compound; symmetry; case; functional; remark; result
non-crystalline SiBCN with 8 atom % H (represented by Si28B24N54C8H10); -; reaction B-C + CH3OH → B-OCH3 + H-C of one molecule with one B-C bond, at one 1.55 Å bond picked as typical, with the attacked B bonded to 2 N and 1 C, and the leaving C to 2 B and 2 Si at angles of 99°, 111° and 118° to the bond; PBE0-D3(BJ) on r2SCAN+rVV10 geometries; "barely checked against measurements; the glass is a bond-switching model; this glass's gap and easiest reactions may be those of defects; probably about 0.2 eV too low, to judge by coupled cluster on molecules"; "saddle-point energy (isolated molecule + pristine glass taken as zero) 1.65 eV; energy barrier relative to the most stable pre-reaction complex at the bond 2.39 eV"
zinc-blende gallium phosphide; -; O(P)–Zn(Ga) pair, charge -1, spin 1/2, about Cs symmetry, nucleus: Ga with 3 P at 2.38 to 2.39 Å, with the most spin; HSE06; "this charge is never the stable one; the isotropic part lacks core polarization"; "smallest-magnitude principal value of the ⁶⁹Ga hyperfine tensor 2140 MHz; ⁶⁹Ga A-tensor eigenvalue of intermediate magnitude 2140 MHz; largest-magnitude principal value of the ⁶⁹Ga hyperfine tensor 2361 MHz"
osmium; P63/mmc; Ti(Os); PBEsol on r2SCAN geometries; not checked against measurements; heat of solution of Ti from bulk titanium -1.05 eV
CH3CH(CH3)OH adsorbate on the Si/Ti-terminated Ti5Si3(0001) facet; -; -; r2SCAN+rVV10//rev-vdW-DF2; "the same calculation in rev-vdW-DF2 missed its lab check on binding energies; run without spin, with rev-vdW-DF2's change with spin added; the program warned about an electronic state"; "adsorption free energy in the harmonic approximation at 200 °C and 10 Pa -0.08 eV; adsorption free energy in the harmonic approximation at 300 °C and 10 Pa 0.17 eV; adsorption free energy in the harmonic approximation at 400 °C and 10 Pa 0.41 eV"
amorphous In-Ga oxide (In:Ga = 1:2); -; O atom (bonded to 3 Ga at 1.82 to 2.15 Å), defect-free, quenched sample 6; r2SCAN with semicore states; "such values missed their lab check; a learned potential made the glass"; ¹⁷O C_Q 5.71 MHz
gaseous MoCl3(OEt); -; name: trichloro(ethoxo)molybdenum; G0W0@ωB97X-D3(BJ)//ωB97X-D3(BJ); not checked against measurements; "binding energy of occupied level 1 counted down from the HOMO, degenerate levels counted once 8.6 eV; binding energy of occupied level 2 counted down from the HOMO, degenerate levels counted once 11.2 eV; binding energy of occupied level 3 counted down from the HOMO, degenerate levels counted once 11.4 eV; binding energy of occupied level 4 counted down from the HOMO, degenerate levels counted once 11.6 eV; binding energy of occupied level 5 counted down from the HOMO, degenerate levels counted once 11.7 eV; binding energy of occupied level 6 counted down from the HOMO, degenerate levels counted once 12.1 eV"
aluminum arsenide; F-43m; B_Al substitutional defect in the Al core of a 60° full dislocation, Burgers vector 1/2⟨110⟩, line along ⟨110⟩, glide plane (111), core structure: glide set, with a 5/7 ring and a single period, one defect per 16.1 Å of line; HSE06 on r2SCAN geometries; the same calculation in r2SCAN missed its lab check in Si; segregation energy to the dislocation for charge state 0, sign chosen so that positive means attraction 0.91 eV
HZO; Pc; Al(Hf)–N(O) pair, polar orthorhombic phase, Hf and Zr in alternate (001) planes, charge +3, spin 1/2, on the O site with 2 Hf and 1 Zr at a mean 2.11 Å, about C1 symmetry, nucleus: Zr with 7 O at 2.09 to 2.28 Å, 3.19 Å from the atom with the most spin; HSE06; "the isotropic part is numerically unsure by about 3 MHz; the isotropic part lacks core polarization"; "A(⁹¹Zr) principal value (smallest in magnitude) -7.12 MHz; intermediate-magnitude principal value of the ⁹¹Zr hyperfine tensor -7.29 MHz; largest-magnitude principal value of the ⁹¹Zr hyperfine tensor -11.9 MHz"
am-Ga2O3; -; "Ga atom (bonded to 4 O; 3.21 Å from the defect) at an O vacancy with one H 2.6 Å away (charge -1; as H on metal; the missing O was bonded to 4 Ga; the metals nearest to the vacant site are Ga at 1.5 Å, Ga at 1.8 Å, Ga at 2.3 Å, Ga at 2.3 Å and Ga at 3.3 Å)"; HSE06 on r2SCAN geometries; "such values missed their lab check; a learned potential made the glass; metals trap two of the electrons"; ⁷¹Ga quadrupolar coupling constant C_Q -8.6 MHz
bare m-ZrO2(-111) surface; -; "Cl atom (in Cl3Si; bonded to Si, and to Zr of the surface; Cl-Si 2.13 Å, Cl-surface Zr 3.11 Å) of the adsorbed product of the step SiCl3* → SiCl2* + Cl* (earlier: Si2Cl6 dissociates at its bond to SiCl3; SiCl3 = trichlorosilyl), coverage 0.75 per nm²"; r2SCAN on r2SCAN+rVV10 geometries; the product may have lower forms; "initial-state Bader charge of Cl (no core hole) -0.74 e; Bader charge on Cl in the core-hole state, including the charge of the hole -0.02 e; increase in the adsorbate's Bader electron population with the core hole (an overestimate of the charge transfer) 0.20"
bare Cu2O(111) surface; -; "C atom (in C4H10AlO; bonded to 3 H and C, and to Cu of the surface) of reacted AlMe2(OiPr) (split into C4H10AlO (on Cu and O) and CH3 (on O)), coverage 0.81 per nm²"; HSE06 ΔSCF on r2SCAN+rVV10 geometries; "its lab check passed, but had no case like this; another termination may be more stable; the surface is metastable, as it has a lower form; includes a rearrangement of the slab; other products may be lower"; C 1s core-level binding energy (CLBE, from the surface's pre-adsorption vacuum level, aligned to one measured peak) 290.52 eV
Ge(111), with one H on each top Ge atom; -; etch step (*Ge)3Ge(OCH3) + HF(g) → (*Ge)2GeF(OCH3) + *GeH (HF breaking the Ge-Ge back bond), 1.25 nm² cell; RPBE//r2SCAN+rVV10; r2SCAN+rVV10 missed its lab check on barriers; "activation barrier relative to the adsorbed state 2.26 eV; relative energy of the transition state, with the separated reactants as zero 1.96 eV; energy barrier for the back reaction 1.22 eV"
palladium silicide; P-62m; diffusion of interstitial Sn; optB86b-vdW on r2SCAN geometries; "not checked against measurements; a lower, disordered structure isn't counted"; "Em along [001] 2.77 eV; migration energy for three-dimensional diffusion 2.92 eV; formation energy of the highest transition state for Sn migration, referenced to bulk Sn 3.47 eV"
SiO2(101) (α-cristobalite, single SiOH: 4.9 nm⁻²); -; "S atom (in C8H19MoN2S; bonded to H and Mo; accepting an H bond from O) of the adsorbed product of the step O-Mo(NtBu)2(NMe2)* + H2S → O-Mo(NtBu)2(SH)* + HNMe2 (earlier: Mo(NtBu)2(NMe2)2 binds at O-H and loses NMe2 as HNMe2), coverage 0.61 per nm²"; r2SCAN ΔSCF on r2SCAN+rVV10 geometries; "not checked against measurements; the product may have lower forms"; "ΔBE(S 2p3/2) vs. gas-phase H2S (reference S bonded to 2 H) -2.06 eV; S 2p3/2 XPS shift due to initial-state effects, relative to S with 2 bonded H neighbors in H2S vapor 0.10 eV; S 2p3/2 BE shift due to final-state effects, referenced to S with 2 bonded H neighbors in H2S vapor -2.16 eV"
bare Au(111); -; ordered monolayer of the alkyne C12H5F17 (R-C≡CH → RCC* + ½ H2, R = 1H,1H,2H,2H-perfluorodecyl), 3.43 molecules per nm², 1 per cell; rev-vdW-DF2; "not checked against measurements; without the herringbone reconstruction"; "ΔE_rxn per molecule (vs uncoated surface + gas, negative if favourable) -0.57 eV; energy change per unit area on reaction of the gas with the uncoated surface (negative if energy is released) -1.9 eV/nm²; Φ_bare 5.47 eV"
the reactant complex of the gas-phase oxidative addition MoBr4 + H2O → MoH(OH)Br4; -; triplet; ωB97X-D3(BJ); -; "O-H internuclear distance for the bond broken in going from reactants to products 0.97 Å; MBO of the O–H bond that breaks in the reaction 0.95; distance between the Mo and O atoms that become bonded in the reaction 2.30 Å; molybdenum-oxygen bond order from Mayer analysis for the bond that the reaction forms 0.33; distance between the Mo and H atoms that become bonded in the reaction 2.77 Å; molybdenum-hydrogen bond order from Mayer analysis for the bond that the reaction forms 0.00"
P diffusion within the Σ5 symmetric tilt grain boundary with (210) boundary plane and [001] tilt axis in fcc Ir; -; -; RPBE; the same calculation in r2SCAN missed its lab check; "excess energy of P on a substitutional site over the most favorable P configuration there 0.00 eV; substitutional phosphorus–iridium vacancy pair energy relative to the most stable phosphorus state there 0.77 eV; excess energy of interstitial or interstitialcy P over the most favorable P state there 0.10 eV"
amorphous oxide of Ga and Zn in the atomic ratio 5:1; -; "Ga atom (neighbours O at 1.80, 1.83, 1.88 and 1.89 Å; nearest metal Ga at 3.07 Å; 4.41 Å from the defect) at an O vacancy with one H 2.3 Å away (charge 0; as H on metal; the missing O was bonded to 3 Ga; the metals nearest to the vacant site are Ga at 1.6 Å, Ga at 1.7 Å, Ga at 1.9 Å, Zn at 3.2 Å and Ga at 3.3 Å)"; r2SCAN; "a learned potential made the glass; this form is never the stable one in HSE06"; "spin-up minus spin-down s-electron count in the atomic PAW sphere 0.011 electrons; l = 1 projected spin population in the atom's PAW augmentation sphere 0.011 electrons; net spin of d character in the atom's projector augmented-wave sphere 0.002 electrons"
amorphous multicomponent oxide with In, Ga and Zn cations in a mole ratio of 2:3:1; -; "Ga atom (with a share of the trapped electrons; neighbours O at 1.85, 1.94 and 2.00 Å; nearest metal Ga at 2.47 Å; 0.93 Å from the defect) at an O vacancy (charge 0; the missing O was bonded to 2 Ga and 1 Zn; nearest metals Ga at 0.9 Å, Ga at 2.0 Å, Zn at 2.2 Å, Zn at 2.9 Å and Ga at 3.2 Å)"; r2SCAN; "not checked against measurements; a learned potential made the glass; includes a lasting rearrangement of the glass; with the core hole its sign may differ"; "initial-state Ga 1s core-level binding energy shift relative to the Ga average in the defect-free film 0.31 eV; defect-induced initial-state shift in the Ga 1s binding energy of the same atom 0.27 eV"
bare (0001)-oriented β-Si3N4 surface; -; O atom (bonded to C and Al, and to Si of the surface) of intact adsorbed AlMe2(OiPr), coverage 0.67 per nm²; HSE06 ΔSCF on r2SCAN+rVV10 geometries; "its lab check passed, but had no case like this; the surface is metastable, as it has a lower form; at best metastable, as a reacted form is lower"; O 1s core-level binding energy (CLBE, from the surface's pre-adsorption vacuum level, aligned to one measured peak) 539.13 eV
boron nitride; F-43m; primary B recoil, bonded to 4 N, 184-atom cell at 0 K, kicked along [0.34 0.92 -1], 49° from pointing at a bonded neighbour, on a line that passes 0.6 Å from the B atom 2.5 Å ahead, one trajectory after a recoil of 74 eV; r2SCAN molecular dynamics; -; "PKA displacement at t = 22.65 fs 3.60 Å; PKA displacement at t = 34.66 fs 3.02 Å; PKA displacement at t = 51.6 fs 2.91 Å; PKA displacement at t = 75.95 fs 3.12 Å; PKA displacement at t = 115.38 fs 3.03 Å; PKA displacement at t = 171.25 fs 2.83 Å"
gaseous SeBr3; -; name: selenium tribromide; binary-encounter-Bethe (BEB) theory on G0W0 levels//ωB97X-D3(BJ); not checked against measurements; electron energy at the ionization cross section maximum 59 eV
amorphous GeSe2; -; reaction Se-Se + H2S → Se-SH + H-Se of one molecule with one Se-Se bond, at one 2.35 Å bond picked as typical, with the attacked Se bonded to 1 Se and 1 Ge, and the leaving Se to 1 Se and 1 Ge at an angle of 94° to the bond; r2SCAN on r2SCAN+rVV10 geometries; "barely checked against measurements; a learned potential made the glass; probably about 0.2 eV too low, to judge by coupled cluster on molecules; the highest of 2 saddles; leaves out any barrier to the bond's final parting; a higher saddle may lie on the way"; "saddle-point energy (isolated molecule + pristine glass taken as zero) 1.53 eV; energy barrier relative to the most stable pre-reaction complex at the bond 1.56 eV"
amorphous In-Ga-Zn oxide (In:Ga:Zn = 4:1:1); -; "In atom (bonded to 6 O; 3.54 Å from the defect) at interstitial H (charge -1; as H on metal; nearest metals Ga at 1.6 Å, In at 2.0 Å, In at 3.1 Å, In at 3.3 Å and In at 3.4 Å)"; LAK on r2SCAN geometries; "such values missed their lab check, which had only other elements; a learned potential made the glass; usually not the lowest form at this charge; includes a lasting rearrangement of the glass"; quadrupole coupling constant C_Q of ¹¹⁵In 105 MHz
amorphous multicomponent oxide with In, Ga and Zn cations in a mole ratio of 2:1:1; -; "O atom (of a hydroxyl; neighbours Ga at 1.91 Å (which has 4 O), Zn at 2.00 Å (4 O), In at 2.47 Å (7 O); H at 0.981 Å; 0.98 Å from the defect) at interstitial H (charge -1; as a hydroxyl; nearest metals Ga at 2.2 Å, Zn at 2.3 Å, In at 2.4 Å, In at 3.0 Å and In at 3.0 Å)"; LAK ΔSCF on r2SCAN geometries; "a learned potential made the glass; it may ionize in a larger cell; metals trap two of the electrons, and in HSE06 such forms are almost never as stable as charge +1; without the cell's charged background, about 0.2 eV higher per unit of positive charge"; O 1s core-level binding energy shift relative to the O average in the defect-free film 1.39 eV
amorphous HfO2 on single-layer WSe2; -; "W atom (bonded to 5 Se at 2.47 to 2.54 Å; 3.0 Å from the defect's centre; 2.9 Å into the monolayer WSe2 from the other interface) at a Se vacancy with added 2 F (charge -2; 1.2 Å into the monolayer WSe2 from the interface) in a stack"; r2SCAN ΔSCF on HSE06+D3(BJ) geometries; "atoms' shifts narrowly missed their lab check; one small model of the interface"; tungsten 4f binding-energy shift relative to the mean line inside defect-free monolayer WSe2 -1.19 eV
amorphous In-Ga-Zn oxide (In:Ga:Zn = 10:1:1); -; "O atom (bonded to 2 In and 1 Zn; 3.41 Å from the defect) at interstitial H (charge +1; as a hydroxyl; nearest metals In at 2.6 Å, Ga at 2.7 Å, In at 2.7 Å, In at 3.3 Å and In at 3.4 Å)"; r2SCAN; "not checked against measurements; a learned potential made the glass; includes a lasting rearrangement of the glass; without the cell's charged background, about 0.2 eV higher per unit of positive charge; with the core hole its sign may differ"; "initial-state O 1s core-level binding energy shift relative to the O average in the defect-free film -0.35 eV; defect-induced initial-state shift in the O 1s binding energy of the same atom -0.10 eV"
amorphous oxide of Ga and Zn in the atomic ratio 1:1; -; "O atom (bonded to 2 Ga and 1 Zn; 3.78 Å from the defect) at an O vacancy holding two H (charge 0; as two H on metals; the missing O was bonded to 2 Ga and 1 Zn; nearest metals Ga at 1.7 Å, Ga at 2.9 Å, Ga at 3.1 Å, Zn at 3.6 Å and Ga at 3.7 Å)"; LAK on r2SCAN geometries; "such values missed their lab check; a learned potential made the glass; includes a lasting rearrangement of the glass"; ¹⁷O C_Q 4.94 MHz
wurtzite gallium nitride; -; Sc(Ga)–N(i) pair, charge +1, spin 1, about Cs symmetry, nucleus: Sc with 6 N at 2.03 to 2.64 Å, part of the defect, 2.12 Å from the atom with the most spin; HSE06; not checked against measurements; "CQ(⁴⁵Sc) -41.3 MHz; ηQ 0.29"
F at an O vacancy near the interface of SiO2 with Si-strained Si0.75Ge0.25(001); -; 5.6 Å into the amorphous SiO2 from interface 1; r2SCAN; "one site in one model; one charge is only metastable; the same calculation in HSE06 missed its lab check"; thermodynamic charge transition level ε(0/-1) referenced to the Si0.75Ge0.25 valence band maximum 0.72 eV
germanium in place of an copper atom in amorphous Cu50Zr50; -; mean over sites; r2SCAN; "not checked against measurements; a learned potential made the glass"; E_sub with μ_Ge and μ_Cu set to the bulk elements -1.29 eV
Si-H oxidation in Si(OSiH3)(SiH3)2-H by aqueous H2SO5 (Si native oxide cluster model); -; 3 further explicit waters, etchant at 1 mol/L, its parts already together, one-step oxidation; ωB97M-V/C-PCM//B3LYP-D4; this method missed its lab check; "Gibbs free energy of association of the separated reactants into the reactant complex at 25 °C 32.0 kJ mol⁻¹; Gibbs energy of the transition state relative to the separated reactants (Si-O forms, H-O forms, Si-H breaks, O-O breaks and H transfer, 25 °C) 130.9 kJ mol⁻¹; relative Gibbs energy of the post-reaction complex (25 °C, separated reactants as zero) -416.2 kJ mol⁻¹"